## SrAuSi₃ (#107)
r2SCAN results
mean Bader basin volume (Sr): 17.7 Å³
mean Bader basin volume (Au): 25.6 Å³
mean Bader basin volume (Si): 17.9 Å³

## ScNi2Pt (P4/mmm)
r2SCAN results
mean Bader basin volume (Sc): 9.2 Å³
mean Bader basin volume (Ni): 12.8 Å³
mean Bader basin volume (Pt): 19.8 Å³

## ScMgZn₃ (#63)
r2SCAN results
mean Bader basin volume (Sc): 11.9 Å³
mean Bader basin volume (Mg): 7.3 Å³
mean Bader basin volume (Zn): 22.5 Å³

## Zr₂AgIn₅ (#55)
r2SCAN results
mean Bader basin volume (Zr): 17.1 Å³
mean Bader basin volume (Ag): 21.1 Å³
mean Bader basin volume (In): 23.1 Å³

## In₆GeBr₈ (#148)
r2SCAN+rVV10 results
mean Bader basin volume (In): 31.2 Å³
mean Bader basin volume (Ge): 17.0 Å³
mean Bader basin volume (Br): 36.1 Å³

## K3SbSe4 (R3c)
r2SCAN+rVV10 results
mean Bader basin volume (K): 22.0 Å³
mean Bader basin volume (Sb): 21.9 Å³
mean Bader basin volume (Se): 40.8 Å³

## Cs₂GeTe₄ (#62)
r2SCAN+rVV10 results
mean Bader basin volume (Cs): 39.0 Å³
mean Bader basin volume (Ge): 20.2 Å³
mean Bader basin volume (Te): 44.7 Å³

## Li2V18O39 (C2/m)
r2SCAN+U results
mean Bader basin volume (Li): 3.7 Å³
mean Bader basin volume (V): 7.0 Å³
mean Bader basin volume (O): 13.5 Å³